{"compound": "monolayer WS2 on bilayer MoS2 with the bottom-to-top stacking sequence AbA BaB AcA", "system": "stacking written from the bottom layer up, anion sites capitalized, lattice mismatch fully accommodated by strain", "method": "HSE06 on r2SCAN+rVV10 geometries", "remark": "not checked against measurements", "CBM weight on layer 2 from the bottom [%]": 100, "CBM weight on layer 3 from the bottom [%]": 0.00}
{"compound": "3-layer stack of GaSe in AbbA BccB AbbA stacking", "system": "atomic planes listed from the bottom, A/B/C for anions and a/b/c for cations", "method": "HSE06 on r2SCAN+rVV10 geometries", "remark": "not checked against measurements", "CBM weight on layer 2 from the bottom [%]": 41, "CBM weight on layer 3 from the bottom [%]": 29}
{"compound": "stack of MoSe2, WSe2 and WSe2 (bottom to top) in AbA BaB CbC stacking", "system": "stacking written from the bottom layer up, anion sites capitalized, lattice mismatch fully accommodated by strain", "method": "r2SCAN+rVV10", "remark": "not checked against measurements", "CBM weight on layer 2 from the bottom [%]": 0.00, "CBM weight on layer 3 from the bottom [%]": 0.00}